The Se_Pb⁰ defect (next to 2 S and 4 Se) in ordered PbS0.5Se0.5 in P4/mmm, #123 (pure-element reservoirs, 32-atom supercell) was studied in DFT (PBE) (remark: doubtful: it includes the strain energy of another functional's geometry), where its formation energy equals 2.43 eV.
Within revPBE+D3(BJ), the V_Al⁰ defect (6-fold site) in Al2Mg3O6 in R3m, #160 (pure-element reservoirs, 44-atom supercell) (remark: doubtful: it includes the strain energy of another functional's geometry) is found to have a formation energy of 10.91 eV.
Within DFT-LDA, the Al_As⁰ defect in ordered AlP0.75As0.25 in Amm2, #38 (pure-element reservoirs, 32-atom supercell) (remark: doubtful: it includes the strain energy of another functional's geometry) is found to have a formation energy of 3.89 eV.
The Al_P⁰ defect in Al2In2N3P in Cm, #8 (pure-element reservoirs, 32-atom supercell) was studied in DFT (PBE) (remark: doubtful: it includes the strain energy of another functional's geometry), where its formation energy equals 4.01 eV.
Within r2SCAN+D3(BJ), a neutral Sn vacancy in HfSnPtSe6 in P3m1 (36-atom cell, from the pure elements) is found to have a formation energy of 4.49 eV.
The Al_N⁰ defect in AlZr2N in P63/mmc, #194 (pure-element reservoirs, 32-atom supercell) was studied in DFT (PBEsol), where its formation energy equals 7.58 eV.
Within DFT (PBEsol), the Fe_Pd⁰ defect (next to 2 Fe, 2 Mn, 6 Ni and 2 Pd) in Ni6Pd3Fe2Mn in Pm, #6 (pure-element reservoirs, 24-atom supercell) is found to have a formation energy of 0.35 eV.
Within PW91, the N_i⁰ defect in rocksalt HfN in Fm-3m, #225 (32-atom host supercell, N-rich regime) (remark: doubtful: it includes the strain energy of another functional's geometry) is found to have a formation energy of 2.77 eV.
Within MACE-MPA-0 (machine-learned potential), the V_P⁰ defect in CuAu-ordered GaP0.5As0.5 (pure-element reservoirs, 32-atom supercell) is found to have a formation energy of 2.81 eV.
Within DFT-LDA, a neutral H interstitial in CoNiSi4 in P4/mmm (24-atom cell, from the pure elements) (remark: doubtful: it includes the strain energy of another functional's geometry) is found to have a formation energy of 0.67 eV.
The V_Sc⁰ defect (site 2 of 3) in ordered Sc0.5In0.5N in P3m1, #156 (pure-element reservoirs, 36-atom supercell) was studied in r2SCAN meta-GGA, where its formation energy equals 9.57 eV.
Within DFT (PBEsol), the V_Nb⁰ defect (site 2 of 2) in ordered Ta0.25Nb0.75O2 in Cmmm, #65 (pure-element reservoirs, 24-atom supercell) is found to have a formation energy of 1.36 eV.
The V_C⁰ defect in 2H-SiC (48-atom host supercell, Si-rich regime) was studied in MACE-MPA-0 (machine-learned potential), where its formation energy equals 2.76 eV.
The V_N⁰ defect (site 3 of 6) in Al2InN3 in P3m1, #156 (pure-element reservoirs, 48-atom supercell) was studied in WC (remark: doubtful: it includes the strain energy of another functional's geometry), where its formation energy equals 1.38 eV.
Within SCAN, the V_N⁰ defect (site 1 of 2) in Hf4CN3 in R-3m, #166 (pure-element reservoirs, 32-atom supercell) (remark: doubtful: it includes the strain energy of another functional's geometry) is found to have a formation energy of 3.62 eV.
Within DFT (PBEsol), the Cu_i⁰ defect in ordered Hg0.5Zn0.5O in R3m, #160 (pure-element reservoirs, 28-atom supercell) is found to have a formation energy of 0.35 eV.
Within PET-OMat-S (machine-learned potential), the P_Cu⁰ defect in CuMgP in Pnma, #62 (pure-element reservoirs, 24-atom supercell) is found to have a formation energy of 2.37 eV.
Within r2SCAN meta-GGA, the Cu_Al⁰ defect in Al4CuPt in I422, #97 (pure-element reservoirs, 24-atom supercell) is found to have a formation energy of 0.72 eV.
The V_Te⁰ defect (site 4 of 4) in MoSeTe in Cm, #8 (pure-element reservoirs, 24-atom supercell) was studied in rev-vdW-DF2, where its formation energy equals 2.75 eV.
The V_Sn⁰ defect (next to 1 Ge and 3 Sn) in ordered Sn0.25Ge0.75 in P1, #1 (24-atom host supercell, Sn-rich regime) was studied in PET-OMAD-S (machine-learned potential), where its formation energy equals 0.78 eV.
Within DFT-LDA, a neutral H interstitial in ZrTe2 in P-3m1 (27-atom cell, Te-rich) (remark: doubtful: it includes the strain energy of another functional's geometry) is found to have a formation energy of 0.16 eV.
Within DFT (PBEsol), the V_Ti⁰ defect (site 1 of 2) in Ti2Si3C5 in R3m, #160 (pure-element reservoirs, 40-atom supercell) is found to have a formation energy of 7.34 eV.
The V_N⁰ defect (next to 3 Ge and 1 Si) in ordered Si0.5Ge2.5N4 in R-3m, #166 (pure-element reservoirs, 28-atom supercell) was studied in DFT (PBEsol), where its formation energy equals 2.57 eV.
Within LAK, the V_O⁰ defect (next to 1 Ge, 1 Si and 1 Sn) in Sn2SiGeO8 in Immm, #71 (pure-element reservoirs, 24-atom supercell) (remark: doubtful: it includes the strain energy of another functional's geometry) is found to have a formation energy of 4.49 eV.
The V_Pb⁰ defect in PbAg in Pm-3m, #221 (32-atom host supercell, Ag-rich regime) was studied in DFT-LDA (remark: doubtful: it includes the strain energy of another functional's geometry), where its formation energy equals 1.40 eV.
The V_Se⁰ defect (site 2 of 3) in MoNbSe3Te in P3m1, #156 (pure-element reservoirs, 24-atom supercell) was studied in r2SCAN+rVV10 (remark: doubtful: it includes the strain energy of another functional's geometry), where its formation energy equals 2.52 eV.
The V_Si⁰ defect (next to 4 Si) in Si5C3 in P-43m, #215 (32-atom host supercell, Si-rich regime) was studied in DFT (PBE) (remark: doubtful: it includes the strain energy of another functional's geometry), where its formation energy equals 1.24 eV.
Within DFT (PBE), the V_Ti⁰ defect (site 1 of 2) in Ti2ZrHfSe8 in Pm, #6 (pure-element reservoirs, 24-atom supercell) is found to have a formation energy of 4.52 eV.
Within DFT-LDA, the Al_Ga⁰ defect (site 1 of 3) in Al4Ga3As7 in Cm, #8 (pure-element reservoirs, 42-atom supercell) (remark: doubtful: it includes the strain energy of another functional's geometry) is found to have a formation energy of -0.31 eV.
Within DFT (PBEsol), a neutral Sn interstitial in GeSi2C2Sn in P3m1 (24-atom cell, from the pure elements) is found to have a formation energy of 3.69 eV.
The V_N⁰ defect in willemite-II Si3N4 in I-43d, #220 (28-atom host supercell, N-rich regime) was studied in DFT (PBE), where its formation energy equals 5.17 eV.
The Nb_Ti⁰ defect in TiNbS4 in P-6m2, #187 (pure-element reservoirs, 24-atom supercell) was studied in LAK (remark: doubtful: it includes the strain energy of another functional's geometry), where its formation energy equals 0.75 eV.